Calculated properties

| compound | system | theory | remark | result |
|---|---|---|---|---|
| LaAlO$_{3}$ in the amorphous state | one Ne atom, at rest in the lowest-energy site of one cell, centered 2.43 Å from the nearest atom of the pristine glass, shortest contact Ne–O 2.57 Å | r2SCAN+rVV10 | a learned potential made the glass | Bader atomic charge Q(Ne) -0.05 e; largest single-atom displacement of the glass network 0.21 Å; glass strain energy 0.07 eV |
| HfAl$_{2}$O$_{5}$ in the amorphous state | one Ne atom, saddle point at a single cell's diffusion bottleneck, whose center is 1.75 Å from the closest atom of the guest-free glass, closest contact d(Ne–Al) = 2.02 Å | r2SCAN+rVV10 | a learned potential made the glass; bonds of the glass change; what the saddle joins is unconfirmed; the barrier is only a lower bound for its path | Bader atomic charge Q(Ne) -0.08 e; largest single-atom displacement of the glass network 0.98 Å; glass strain energy 1.46 eV; residual strain energy E$_{strain}$ after removing the gas 0.39 eV |
| ZrSiO$_{4}$ in the amorphous state | one Ne atom, at rest in the lowest-energy site of one cell, centered 2.81 Å from the nearest atom of the pristine glass, shortest contact Ne–O 2.83 Å | r2SCAN+rVV10 | a learned potential made the glass | Bader atomic charge Q(Ne) -0.02 e; largest single-atom displacement of the glass network 0.02 Å; glass strain energy 0.00 eV |
| Zr$_{2}$Al$_{2}$O$_{7}$ in the amorphous state | one Ne atom, at one cell's bottleneck, in a ring of 4 Al, 2 Zr and 6 O atoms, centred 1.69 Å from the nearest atom of the undisturbed glass, closest contact Ne to O 2.23 Å, at the transition state | r2SCAN+rVV10 | a learned potential made the glass; bonds of the glass change | Bader atomic charge Q(Ne) -0.07 e; largest single-atom displacement of the glass network 1.16 Å; glass strain energy 1.39 eV; residual strain energy E$_{strain}$ after removing the gas 0.21 eV |